amorphous SiO2 with a surface OH density of 4.1 nm⁻², band of the Si-O stretch of O bonded to Hf and Si (mixed with the Si-O stretch of OH bonded to Si; one mode per cell) at the reacting site before the step O-H* + O-Hf(C5H5)(NMe2)2* → (O)2Hf(C5H5)(NMe2)* + HNMe2 (earlier: HfCp(NMe2)3 binds at O-H and loses NMe2 as HNMe2), simulation cell of 1.5 nm² by rev-vdW-DF2 (remark: such values missed their lab check in r2SCAN+rVV10; one small patch, and a learned potential made the glass) → harmonic wavenumber 949 cm⁻¹
β-Si3N4(0001) with NH2 and NH coverages of 6.0 and 6.0 nm⁻², band of the Si-N stretch of NH2 bonded to Si (mixed with the motion of the slab's own bonds; the lower in wavenumber of 2 such; one mode per cell) at the reacting site after the step N-H* + Hf(NMe2)4 → N-Hf(NMe2)3* + HNMe2, simulation cell of 1.5 nm² by GGA-PBEsol (remark: such values missed their lab check in r2SCAN+rVV10; the product may have lower forms; less sure, as it couples to atoms that were held) → harmonic wavenumber 794 cm⁻¹